First-principles data

With r2SCAN ΔSCF on r2SCAN+rVV10 geometries, we obtain for an O atom (bonded to 2 O) of intact adsorbed O3 on aminated monoclinic HfO₂(001) with 3.8 × 10¹⁴ cm⁻² bridging NH₂ and 3.8 × 10¹⁴ cm⁻² bridging OH (adsorbed at a surface density of 0.95 × 10¹⁴ per cm²) (remark: its lab check passed, but had no case like this; the surface is metastable, as it has a lower form; at best metastable, as a reacted form is lower; a bond of the surface opens) an O 1s initial-state shift vs. the substrate line of 3.13 eV.